{"compound": "ordered Mg0.5Zn0.5O", "space_group": "Pmc21", "system": "N interstitial, ordered alloy", "method": "r2SCAN meta-GGA", "remark": "the spin is unsure; a lower state may be missing", "local magnetic moment on the N atom in charge state 0, within its PAW sphere [μ_B]": 0.49}